Calculations on C6Si3Ta2Zr in P3m1, trigonal with HSE06 hybrid DFT yield an E_form of 0.00 eV atom⁻¹. Calculations on NbPt3S8 in P-3m1 with r2SCAN+rVV10 yield a min. optical phonon freq. at Γ (imag. as negative) of -117.1 cm⁻¹. With HSE03, we obtain for Cu2Au2Ag in C2/c a computed bandgap of 0.00 eV. With DD-RSH-CAM, we obtain for CaS3 in Aea2, orthorhombic a computed minimum direct band gap of 2.445 eV. Calculations on Ba2Si6Sr in R-3, rhombohedral with vdW-DF-C09 yield a volume of 24.5 Å³ per atom. Calculations on BrCl3GeNa2 in Amm2, orthorhombic with DFT-LDA yield a B_0 of 24 GPa. Calculations on Cd5HgSe3Te3 in P3m1, trigonal with r2SCAN meta-GGA yield a ρ of 5.966 g cm⁻³, an average nearest-neighbor distance of 2.709 Å, a lattice parameter a of 4.490 Å, a c of 22.04 Å and a mean bond length between the Hg site and its 4 nearest neighbours of 2.772 Å. Calculations on NaCuC2 in P4/mmm (+2% biaxial strain in the (110) plane, other dimensions held) with DFT (PBEsol) yield a computed bandgap of 0.99 eV.